| Compound | Method | Remark | Result |
|---|---|---|---|
| P6/mmm HfB2(10-11) on P6322 BaAl2O4(0001) | r²SCAN+rVV10 | - | shortest interatomic distance across the interface 2.09 Å; interface dipole potential step ΔV 0.919 eV |
| tetragonal PrOI(001)/tetragonal CuGaSe2(110) interface | r²SCAN+rVV10 with HSE06 band edges | 4f levels left out | hole barrier from PrOI into CuGaSe2 -1.23 eV; electron barrier from CuGaSe2 into PrOI 1.72 eV |
| hexagonal InN(11-20)/trigonal MgBe2N2(10-11) interface | r²SCAN+rVV10 with HSE06 band edges | - | hole barrier from InN into MgBe2N2 -0.613 eV; electron barrier from MgBe2N2 into InN -5.36 eV |
| tetragonal InGaSb2(100) [zincblende (110)]/X1-La2SiO5(010) interface | r²SCAN+rVV10 with HSE06 band edges | - | hole barrier from InGaSb2 into La2SiO5 3.58 eV |
| Cd2SeTe(001) with a Ga overlayer | r2SCAN meta-GGA | - | interfacial energy γ 0.353 J m⁻² |
| Pm-3m ThRh3(111) on Fm-3m Au(111) | r²SCAN+rVV10 | - | work of interfacial separation 3.17 J m⁻²; shortest interatomic distance across the interface 2.80 Å; Φ(ThRh3) − Φ(Au) -1.22 eV |
| cubic Ca3BiN(110)/orthorhombic TlF(100) interface | r²SCAN+rVV10 with HSE06 band edges | - | hole barrier from Ca3BiN into TlF 3.73 eV; electron barrier from TlF into Ca3BiN 0.942 eV |
| orthorhombic Y4C5(010) deposited on orthorhombic TiP2S6(110) | r²SCAN+rVV10 | this method failed a lab check: work of separation | work of interfacial separation 2.05 J m⁻² |